Simulation summary

Compound, Space group, Case, Theory, Remark, Result
"breaking of the Ti-O bond in a cluster model of TiO2, Ti(OH)3-OTi(OH)3, by HF with H3O⁺ participation in the aqueous phase", -, "microsolvated by 3 additional H2O, c(preassociated etchant) = 1 mol/L, entering ligand first adds to the metal center", ωB97M-V/C-PCM//B3LYP-D4, "this method missed its lab check; includes the metal's uptake of water; the metal may hold too few waters; forms with a further bridge, which can be much lower, were left out", Gibbs energy of the product complex relative to the separated reactants (25 °C) -34.7 kJ/mol
the aqueous cleavage of the Si-N bond of Si(NHSiH3)3-NH2 (a cluster model of silicon nitride) by H3PO4 with H3O⁺, -, "3 further explicit waters, etchant at 1 mol/L, its parts already together, associative path", ωB97M-V/SMD//B3LYP-D4, this method missed its lab check, "Gibbs energy of the reactant complex relative to the separated reactants (25 °C) -8.9 kJ/mol; Gibbs energy of the first intermediate relative to the separated reactants (adduct, 25 °C) -20.9 kJ/mol; Gibbs energy of the second transition state relative to the separated reactants (H transfer, 25 °C) -20.8 kJ/mol; Gibbs energy of the second intermediate relative to the separated reactants (adduct, 25 °C) -51.7 kJ/mol; Gibbs energy of the third transition state relative to the separated reactants (Si-N breaks, 25 °C) -35.5 kJ/mol; Gibbs energy of the product complex relative to the separated reactants (25 °C) -94.1 kJ/mol"
4H-SiC, P63mc, "Pt on C's site, 4H polytype, quasi-cubic (k) C site, neutral, 1e20 defects/cm³, averaged over directions", r2SCAN + T-matrix and Boltzmann transport, this method missed its lab check, lattice thermal conductivity at 200 K 149 W/(m K); lattice thermal conductivity at 400 K 93.8 W/(m K); lattice thermal conductivity at 600 K 71.6 W/(m K)
InAs (indium arsenide), -, point defect Te(As), hybrid DFT (HSE06), a further charge may be stable; this method missed its lab check, highest stable charge 1 e; lowest stable charge 0.00 e
gas-phase reaction Zr(NHtBu)4 → Zr(NH2)(NHtBu)3 + Me2C=CH2, -, -, transition-state theory on ωB97M(2)//PBE0-D3(BJ), not checked against measurements, log10 of the high-pressure rate constant in s⁻¹ (200 °C) -17.9; log10 of the high-pressure rate constant in s⁻¹ (300 °C) -12.4; log10 of the high-pressure rate constant in s⁻¹ (400 °C) -8.5
SiCl3I adsorption on Ru/Si-terminated CsCl-type RuSi(110), -, -, rev-vdW-DF2, -, shortest bond from adsorbate I to surface Ru 2.79 Å; longest Cl-Si bond length within the adsorbate 2.05 Å; Si-I bond length within the adsorbate 2.50 Å
the reaction WCl6* + AlH2* → WCl5* + AlH2Cl* on W(110), -, -, harmonic transition-state theory on r2SCAN+rVV10//rev-vdW-DF2, "the same calculation in rev-vdW-DF2 missed its lab check on barriers; only an estimate, as no saddle converged", "log10 of the forward rate constant in s⁻¹ (200 °C, per site at unit coverages) 9.7; log10 of the forward rate constant in s⁻¹ (300 °C, per site at unit coverages) 10.2; log10 of the forward rate constant in s⁻¹ (400 °C, per site at unit coverages) 10.6; log10 of the backward rate constant in s⁻¹ (300 °C, per site at unit coverages) -25.5"
Si-terminated ZrSi2(021) slab with one I atom substituted for Si in its uppermost atomic plane, -, "axes c < a < b, I relaxes off the site", rev-vdW-DF2, -, height of I above the clean surface's top atoms 1.28 Å; displacement of I from the lattice site 2.09 Å; distance from I to the nearest Zr 2.96 Å; Bader charge of I -0.54 e; largest displacement of a host atom 0.21 Å
amorphous InGaZnO4 (a-InGaZnO4), -, "O atom (bonded to 3 In; 3.11 Å from the defect) (the lower in coupling of 2 such) at an O vacancy holding one H (charge -1; as H on metal; the missing O was bonded to 1 In, 1 Ga and 1 Zn; nearest metals In at 1.5 Å, Ga at 1.6 Å, Ga at 2.6 Å, Ga at 3.5 Å and Ga at 3.6 Å)", HSE06 on r2SCAN geometries, "such values missed their lab check; a learned potential made the glass; the structure isn't a minimum in HSE06; metals trap two of the electrons, and in HSE06 such forms are almost never as stable as charge +1", quadrupole coupling C_Q of ¹⁷O 5.18 MHz
5-layer stack of WS2 in AbA BcB AbA BcB CbC stacking, -, "registry given bottom first, anions in caps", r2SCAN+rVV10, -, lattice constant (fixed at the lone layer's) 3.173 Å
the gas-phase ion-pair formation e⁻ + ZnEt(OH) → ZnEt⁺ + OH⁻ + e⁻, -, -, CCSD(T)//ωB97X-D3(BJ), not checked against measurements, thermochemical threshold energy at 0 K 9.64 eV
"monoclinic Hf0.5Zr0.5O2, space group P21/c, doped with zinc (3.12% of cation sites) and containing 1.56% compensating oxygen vacancies", -, "Zr16Hf15ZnO63 SQS supercell, one configuration, matched to the polar phase's (001) plane at +2% biaxial strain, own lowest-energy orientation", r2SCAN+rVV10, not checked against measurements, "mean static permittivity (at fixed strain) 18.3; static permittivity normal to the film (at fixed strain, with its long axis in the film's plane and its twofold axis in the film's plane) 20.5; mean optical permittivity 4.68; lowest principal static permittivity (at fixed strain) 15.5; middle principal static permittivity (at fixed strain) 18.7; highest principal static permittivity (at fixed strain) 20.6"
a-TiO2 with an OH site density of 4.1 sites/nm², -, "reaction C4H10O3P* + H2O → BuPO3H2 + OH* at a full inhibitor layer of butylphosphonic acid (bound by BuPO3H2 + OH* → PC4H10O3* + H2O; 3.4 per nm²), lateral cell area 1.46 nm², under 10 Pa of gas", transition-state theory on rev-vdW-DF2//r2SCAN+rVV10, r2SCAN+rVV10 missed its lab check on layers' densities and losses; an unconfirmed saddle; one patch of a glass that a learned potential made; the loss may only thin the layer; the products lie above the transition state; the saddle covers only an earlier part of the step; the saddle covers only part of the step; the top comes before the co-reactant splits; with estimated vibrations, "log10 of the net rate per site in s⁻¹, ignoring competing reactions (150 °C) -13.1; log10 of the net rate per site in s⁻¹, ignoring competing reactions (250 °C) -10.2; log10 of the net rate per site in s⁻¹, ignoring competing reactions (350 °C) -8.3; log10 of the net rate per site in s⁻¹, ignoring competing reactions (450 °C) -6.8"
"cubic rocksalt (B1) GaN with calcium and zirconium substituting 25% and 25% of the cations, respectively", -, "zero pressure, one Ga24Ca12Zr12N48 SQS", DFT (r2SCAN), not checked against measurements, lattice constant a 4.590 Å
gaseous IrBr, -, name: iridium monobromide, ωB97X-D3(BJ), -, zero-point energy 0.017 eV; harmonic wavenumber 278 cm-1
porous organosilica glass (SiCOH) with Me/Si = 2/3 (simulation cell: Si27C18O45H54), -, "one Ne atom, at the bottleneck of one simulation cell, centered 2.72 Å from the nearest atom of the unperturbed glass, shortest guest–host contact Ne···H 2.74 Å", r2SCAN+rVV10, "the glass is a bond-switching model; the top is approximate, as no saddle converged", length of the hop over the barrier 1.1 Å; largest net move of an atom of the glass in the hop over the barrier 0.1 Å; barrier of that single hop from its shallower side (at coarser settings) 0.00 eV; barrier of that single hop from its deeper side (at coarser settings) 0.00 eV
the gas-phase reaction SnPh4 → SnPh3 + Ph, -, -, r2SCAN-D4//PBE0-D3(BJ), not checked against measurements, bond dissociation enthalpy at 298 K 297.6 kJ/mol
MgO (magnesium oxide), -, "point defect S(O), most favourable atomic arrangement for each defect charge", DFT (r2SCAN), not checked against measurements, "relaxation volume (charge +2, Fermi level at the valence band top) 21.4 Å³; relaxation volume (charge +2, Fermi level at the conduction band bottom) 41.0 Å³; slope of the formation energy with tensile biaxial strain in the (001) plane (charge +2, Fermi level at the valence band top, minimum over orientations) -326 meV/%; slope of the formation energy with tensile biaxial strain in the (001) plane (charge +2, Fermi level at the valence band top, maximum over orientations) -301 meV/%; slope of the formation energy with tensile strain under uniaxial stress along [110] (charge +2, Fermi level at the valence band top, minimum over orientations) -266 meV/%; slope of the formation energy with tensile strain under uniaxial stress along [110] (charge +2, Fermi level at the valence band top, maximum over orientations) -44 meV/%"
reaction HiPr-amd* → iPr-amd* + H* on Si-terminated NiSi2(111), -, "HiPr-amd: N,N'-diisopropylacetamidine, iPr-amd: N,N'-diisopropylacetamidinate", rev-vdW-DF2, this method missed its lab check, activation barrier from the adsorbed reactant 0.80 eV; energy of the transition state relative to the gas-phase reactant -0.63 eV
O-atom transfer MoI4(g) + N2O(g) → MoOI4(g) + N2(g), -, -, transition-state theory with Eckart tunneling on ωB97M-V//ωB97X-D3(BJ), "this method missed its lab check on rates; spin-contaminated; needs a change of spin, so may be far slower; a path in another spin may be far faster", "log10 of the rate constant in cm³ molecule⁻¹ s⁻¹ (100 °C, singlet path, high-pressure limit) -33.9; log10 of the rate constant in cm³ molecule⁻¹ s⁻¹ (200 °C, singlet path, high-pressure limit) -29.8; log10 of the rate constant in cm³ molecule⁻¹ s⁻¹ (300 °C, singlet path, high-pressure limit) -26.9; log10 of the rate constant in cm³ molecule⁻¹ s⁻¹ (400 °C, singlet path, high-pressure limit) -24.7"
tetragonal (P42/nmc) Hf0.5Zr0.5O2 with uncompensated vacancies on 1.56% of the O sites, -, "clamped to the polar phase's (001) plane at -2% biaxial strain, in its own lowest orientation, one quasi-random Hf16Zr16O63 cell", r2SCAN+rVV10, -, volume per cation site 33.04 Å³; mean in-plane stress (positive if tensile) -2.4 GPa
the reaction TiCl4* + Si* → TiCl3* + SiCl* on Si-terminated C54-TiSi2(111) precovered with 8.8 Si per nm², -, 1.36 nm² cell, rev-vdW-DF2, "the barrier may be too low, as DFT didn't follow the whole path; DFT didn't follow the whole path", Ti-Cl distance in the transition state (breaking bond) 3.00 Å; Cl-Si distance in the transition state (forming bond) 2.19 Å; magnitude of the transition state's imaginary frequency (rigid slab) 29 cm-1; net Bader charge on the adsorbate in the transition state -0.20 e; zero-point correction to the forward barrier 0.00 eV
gaseous AlH(SiMe3)⁺, -, "singlet, cation of: hydrido(trimethylsilyl)aluminium", ωB97X-D3(BJ), -, zero-point energy 3.227 eV
aqueous-phase scission of the zirconium–oxygen bond in Zr(OH)3-OZr(OH)3 (a molecular model for ZrO2) by the H2PO4⁻ ion, -, "3 added explicit waters, c(etchant) = 1 mol/L, via initial addition of the new group to the metal", ωB97M-V/C-PCM//B3LYP-D4, "this method missed its lab check; the change with temperature is unreliable; the metal has fewer neighbors than in many solids, so may react far more easily than its film; the metal may hold too few waters; ωB97M-V's barriers on metals are below measured ones; forms with a further bridge, which can be much lower, were left out", "log10 of the Eyring rate per bond in s⁻¹ (80 °C, 1 mol/L of etchant) 2.0; log10 of the Eyring rate per bond in s⁻¹ (160 °C, 1 mol/L of etchant) 4.0"
"tetragonal (P42/nmc) HfO2 with Sc on 6.25% of the cation sites, compensating vacancies on 1.56% of the O sites and uncompensated vacancies on 3.12% of the O sites", -, "stress-free, one quasi-random Hf30Sc2O61 cell", hybrid DFT (HSE06), "the same calculation in r2SCAN+rVV10 missed its lab check; the tetragonal cell is distorted, and is tetragonal only on average", mean static permittivity (at fixed strain) 25.4; lowest principal static permittivity (at fixed strain) 19.7; middle principal static permittivity (at fixed strain) 26.2; highest principal static permittivity (at fixed strain) 30.3
wurtzite AlN, P63mc, "La on Al's site, with the pure elements as reservoirs", hybrid DFT (HSE06), a hybrid suits this metal reservoir poorly; not checked against measurements, formation energy with Fermi level in mid gap 3.22 eV; most stable charge with Fermi level in mid gap 0.00 e; formation energy with Fermi level at valence band top (charge +1) 2.64 eV; formation energy with Fermi level at valence band top (charge 0) 3.22 eV
"AlMe2Cl adsorbed on hydroxylated monoclinic HfO2(001), with 7.6 bridging OH per nm²", -, "coverage 0.95 × 10¹⁴ cm⁻², molecular state", RPA@PBEsol//r2SCAN+rVV10, "not checked against measurements; counts from the monomer, though the vapour can be largely dimers", adsorption energy (negative if bound) -2.01 eV
amorphous SiBCN with 8% H (modelled as Si28B24N54C8H10), -, "reaction Si-C + H2O → Si-OH + H-C of one molecule with one Si-C bond, at one 1.93 Å bond picked for a low transition state, with the attacked Si bonded to 3 N and 1 C, and the leaving C to 2 B and 2 Si at angles of 95°, 112° and 129° to the bond", PBE0-D3(BJ) on r2SCAN+rVV10 geometries, not checked against measurements; the glass is a bond-switching model; this glass's gap and easiest reactions may be those of defects, energy of the molecule beside the bond before it reacts (relative to the free gas and the empty glass) -0.66 eV
"the aqueous conversion of [Ni(C2H6NO)(H2O)4]⁺ (octahedral, triplet, ligand bound by 1 alcohol O and 1 amine N) to [Ni(C2H7NO)(OH)(H2O)4]⁺ (octahedral, triplet, ligand bound by 1 amine N, protonated at alcohol O)", -, "balanced by liquid water; ligand, in any protonation state: ethanolamine", PBE0-D3(BJ)/SMD//B3LYP-D4 with no outer waters, not checked against measurements, standard Gibbs energy change at 25 °C 1.2 kJ/mol
initial complex formed between RhCl3 and CH3OH in the gas phase before protolytic cleavage to Rh(CH3O)Cl2 and HCl, -, in the singlet electronic state, PBE0-D3(BJ)//ωB97X-D3(BJ), not checked against measurements; a ground state's spin is unsure, enthalpy at 298 K relative to the separated reactants -99.5 kJ/mol
"gaseous Cu2C10H18O4, the dimer of Cu(O2CtBu)", -, "from the crystal with space group P-1, 10 formula units per primitive cell", rev-vdW-DF2, -, dipole moment 0.01 D
formation of the [Ta(O2)(OH)4(H2O)]⁻ anion by H⁺ release from aqueous [Ta(O2)(OH)3(H2O)2], -, "ligand, in any protonation state: peroxide", LC-ωPBE-D3(BJ)/SMD//B3LYP-D4 with no outer waters and a literature proton hydration energy, the same calculation in ωB97M-V/SMD missed its lab check; the method's mean absolute error on like measurements is 4.1 log units, pKa at 25 °C 7.6